When HfO2 (Pca21) (-2.25% uniaxial strain along [001]) is calculated with HLE16, the electron band mass is 1.61 m_e.
When ScBr2I (C2/m) (-1.2% biaxial strain in the (001) plane) is calculated with DFT-LDA, the electron band mass is 1.20 m_e.
When monoclinic FePSe (P21/c) (under uniaxial strain of +1.5% in the [001] direction, other dimensions fixed) is calculated with GGA-PBEsol (remark: doubtful: the gap is so narrow that the bands may be inverted), the electron band mass is 1.94 m_e.
When tetragonal CsNaOsO4 (I-4) (uniaxial [001] strain of +2%) is calculated with r²SCAN, the electron band mass is 4.57 m_e.